{"formula": "MgScAlTe4", "sg": "I-4, #82", "xc": "DFT-PBEsol", "lowest optical-branch frequency at the BZ center (negative for an imaginary mode) [cm^-1]": 45.37, "mean high-frequency relative permittivity": 7.668, "long-wavelength refractive index n_∞ averaged over polarisation directions": 2.769}
{"formula": "SiSn", "sg": "P3m1, #156", "xc": "B3LYP", "calculated electronic band gap [eV]": 1.33}
{"formula": "rutile iridium oxide", "xc": "DFT-PBEsol", "bulk modulus [GPa]": 300}
{"formula": "FeCo2Ni", "sg": "I-4m2, #119", "xc": "DFT-r2SCAN", "remark": "without LO-TO splitting", "top zone-centre optical mode [cm^-1]": 297}
{"formula": "NbW2S3Se3", "sg": "P3m1, #156", "xc": "DFT (LDA)", "near-Fermi-level density of states (DOS, window half-width ≈ 0.2 eV) [states/eV per atom]": 0.311}
{"formula": "KNp2Te6", "sg": "Immm", "xc": "vdW-DF2", "near-Fermi-level density of states (DOS, window half-width ≈ 0.2 eV) [states/eV per atom]": 0.712, "spin polarisation near the Fermi level [%]": 78.01}
{"formula": "Ba3Ag3AuIn2", "sg": "Cm, #8", "case": "ε_biax = -0.5% in the (100) plane", "xc": "PET-OMat-S (machine-learned potential)", "total energy per atom referenced to zero strain [meV per atom]": 0.286, "average in-plane normal stress (+ tensile, − compressive) [GPa]": -0.283}
{"formula": "cotunnite (lead chloride)", "case": "applied [010]–[100] shear of +0.75%", "observed": "unstrained PbCl2 (orthorhombic, Pnma): band gap 4.86 eV (5 K, from n=1 and n=2 excitons, assumed hydrogenic, exciton series)", "xc": "DFT-HSE06", "calculated electronic band gap [eV]": 4.86}
{"formula": "Be2NiPdO6", "sg": "R3, #146", "xc": "DFT-PBEsol", "remark": "doubtful: it relaxed to a cell whose proportions differ from the given one's by over 8%", "formation energy from the elements [eV per atom]": -1.29}
{"formula": "MgCd2SSe2", "sg": "P3m1", "xc": "evGW0@r2SCAN", "calculated minimum direct band gap [eV]": 1.907}
{"formula": "Ba2AuP", "sg": "R3m, #160", "xc": "DFT-r2SCAN", "V/N [A^3/atom]": 36.9}
{"formula": "cubic lead scandium niobate", "sg": "Fm-3m, #225", "xc": "SCAN+rVV10", "V/N [A^3/atom]": 13.3}